compound; case; functional; remark; ε(+2/+1) − E_VBM, a-HfO2 [eV]
O vacancy with added Cl near the amorphous HfO2/amorphous SiO2 interface; 5.5 Å deep in a-HfO2, measured from interface 1; HSE06; "one site in one model; a metastable level; the glass itself may hold the carrier; this method missed its lab check"; 0.49